TaFeSi2 (space group Pbam)
functional: r2SCAN meta-GGA
volume: 12.9 Å³/atom

Nb₄Li₅SbF₃₀ (space group P3)
functional: r2SCAN+rVV10
volume: 12.0 Å³/atom

ReC12As3N12F32 (space group P1)
functional: r2SCAN meta-GGA
volume: 13.8 Å³/atom

NiTe₃ (space group C2/m)
functional: r2SCAN+rVV10
volume: 24.8 Å³/atom

MoV₂O₇ (space group Pa3̄)
functional: r2SCAN+U
volume: 16.6 Å³/atom

ordered RbTe₀.₅Se₁.₅ (space group P2₁/c)
functional: r2SCAN+rVV10
volume: 35.8 Å³/atom

AlVO₅P (space group C2/c)
functional: HSE06 hybrid DFT
volume: 10.4 Å³/atom

W₆Ta₂Sc₅LiRb₂O₃₂ (space group P2)
functional: HSE06 hybrid DFT
volume: 12.6 Å³/atom